formula	symmetry	system	functional	remark	average DOS within approximately ±0.2 eV of the Fermi level [states/eV per atom]
LiZn	-	(111)-cut slab, about 14 Å thick, with magnesium in place of the outermost lithium	DFT-PBEsol	doubtful	0.354
trigonal CdSnSb$_2$ (11$\bar{2}$0) surface	P3m1, trigonal	d$_{slab}$ = 6.9 Å	optB88-vdW	-	0.464